Computed values

We ran DFT-r2SCAN on cubic Ni$_6$PtSb (Fm$\bar{3}$m, no. 225) and found that its nickel site moment is 0.61 μB and its platinum site moment is 0.27 μB.

When tetragonal PbEuCu$_2$F$_8$ (I422, no. 97) is calculated with DFT-r2SCAN, the europium site moment is 6.32 μB, the copper site moment is -0.59 μB and the fluorine site moment is -0.04 μB.

When cubic V$_3$Mn (Pm$\bar{3}$n, no. 223) is calculated with DFT-r2SCAN, the vanadium site moment is -0.39 μB and the manganese site moment is 2.54 μB.

When triclinic C$_{28}$H$_{28}$N$_2$NiO$_2$S$_4$ (P$\bar{1}$, no. 2) is calculated with r²SCAN+rVV10, the nitrogen site moment is 0.04 μB and the nickel site moment is 1.46 μB.

When Ca2 Ce1 Cl8 Rb1 (P2/m, #10) is calculated with r²SCAN+U, the cerium site moment is 0.99 μB.

When orthorhombic CsPdNpSe$_3$ (Cmcm, no. 63) is calculated with r²SCAN+rVV10, the palladium site moment is -0.33 μB and the neptunium site moment is 3.12 μB.

We ran DFT-r2SCAN on orthorhombic CeNp$_3$O$_8$ (Cmmm, no. 65) and found that its cerium site moment is 0.18 μB.

We ran DFT-r2SCAN on tetragonal Ni$_4$PdPt$_4$ (I4/mmm, no. 139) and found that its nickel site moment is 0.99 μB, its palladium site moment is 0.34 μB and its platinum site moment is 0.36 μB.

When Co5Ga (C2/m) is calculated with DFT-r2SCAN, the gallium site moment is -0.05 μB.

We ran DFT-r2SCAN on tetragonal MnPd$_6$Sn (P4/mmm, no. 123) and found that its manganese site moment is 4.18 μB.

We ran r²SCAN+U on Na2Ca2NpO6 (C2/m) and found that its neptunium site moment is 1.05 μB.

We ran DFT-r2SCAN on hexagonal CrFeCo$_6$ (P$\bar{6}$m2, no. 187) and found that its chromium site moment is -2.87 μB and its iron site moment is 2.91 μB.